The etch step (*Si)SiH3 + H2O(g) → *SiH + SiH3(OH)(g) (H2O breaking the last Si-Si back bond) on Si(111), with one H on each top Si atom (1.15 nm² cell) was studied in RPBE//r²SCAN+rVV10 (remark: r2SCAN+rVV10 missed its lab check on barriers), where its activation energy from the adsorbed state equals 1.52 eV, its E_TS relative to the separated reactants equals 1.58 eV, its energy barrier of the back reaction from the adsorbed products equals 1.98 eV and its overall activation barrier including product desorption (maximum energy increase from any state to a subsequent one) equals 1.58 eV.